First-principles data

According to rMS-RPBEl, BaSr3In2Ga2O10 (P1) (remark: doubtful: it includes the strain energy of another functional's geometry) has a formation energy from the elements of -2.1 eV per atom.
At the DFT-PBEsol level, AgHg2GaS4 (I-42m, tetragonal) shows a Hill-averaged shear modulus GH of 18.31 GPa, a Hill-averaged Young's modulus of 50.24 GPa, a single-crystal elastic constant C11 of 81.06 GPa, a single-crystal elastic constant C12 of 59.02 GPa, a single-crystal elastic constant C13 of 58.09 GPa and a single-crystal elastic constant C33 of 77.15 GPa.
At the DFT-PBEsol level, Cr on the vanadium site (Cr_V) in A15 V3Si (x_Cr = 4.17%) (remark: doubtful: the cells may differ in a second way, such as a distortion that only some of them made, so their differences needn't come from the stated change) shows a mean density of states in a window of roughly ±0.4 eV centred on EF of 1.220 states/eV per atom.
According to DFT-PBEsol, Bi on the Nb site (Bi_Nb) in KNbO3 (Pm, monoclinic) (sublattice concentration 1/6) has an a-axis length of 4.032 Å, a lattice parameter b of 4.044 Å, a c lattice constant of 4.008 Å, an average distance from the dopant site to its 6 nearest neighbors of 2.091 Å and a change in average atomic volume of 2.016 %.
According to LDA (VWN), U4ReOsAl6 (P-3m1, trigonal) has a mean density of states in a window of roughly ±0.4 eV centred on EF of 1.764 states/eV per atom, a spin polarization near the Fermi level of 32.85 % and a max. atomic spin moment ms of 1.624 μB.
At the DFT-r2SCAN level, Sb substituting for Sn in SnGeN2 (Ima2) (1 in 8) shows a calculated largest energy gap near the Fermi level of 0.651 eV and a calculated highest occupied to lowest unoccupied eigenvalue gap of 0.000 eV.
At the DFT (LDA) level, Ru substituting for Co in TaCoGe (F-43m) (1 in 8) (remark: doubtful: it includes the strain energy of another functional's geometry) shows a ΔE_sub of 1.7 eV.
At the DFT-r2SCAN level, ordered MgGeP1.5Sb0.5 (C2, monoclinic) shows a conduction-band effective mass of 0.24 m_0.
According to DFT-HSE06, C on the P site (C_P) in BaGaP2O8 (P-3, trigonal) (sublattice concentration 1/6) has a mean density of states in a window of roughly ±0.4 eV centred on EF of 0.363 states/eV per atom.
At the DFT-PBEsol level, CaAg2In (Fm-3m, cubic) shows a formation energy from the elements of -0.3 eV per atom.
According to DFT-r2SCAN, a neutral V interstitial in MgSc2VO6 (P1) (30-atom cell) has a net magnetic moment of the simulation cell (spin only) of 6 μB and a max. atomic spin moment ms of 1.550 μB.
At the MACE-MPA-0 (machine-learned potential) level, Al9Ni4Pt2 (R3, rhombohedral) shows an incompressibility of 146 GPa.
According to PBEsol+D3(BJ), MgB2C2(001) (Pnnm, orthorhombic) (8.3 Å thick film) (remark: doubtful: it includes the strain energy of another functional's geometry) has a γ_surf of 3.1 J m⁻².
According to DFT-HSE06, NaICl2(10-10) (P63/mmc, hexagonal) (11.4 Å thick film) has a mean NN distance of 2.617 Å, a separation of the film's two opposite outermost atomic planes of 10.23 Å and a separation of the closest pair of atoms of 2.551 Å.
At the DFT-r2SCAN level, a neutral Sc monovacancy (V_Sc) in Sc2AgGa2 (P4/mbm, tetragonal) (30-atom supercell) shows an average outward breathing displacement of the defect's nearest neighbours of -0.012 Å and a maximum displacement of a host atom from its unrelaxed position of 0.169 Å.
At the HISS level, YZrAs (I4/mmm, tetragonal) shows a mean density of states in a window of roughly ±0.4 eV centred on EF of 0.720 states/eV per atom.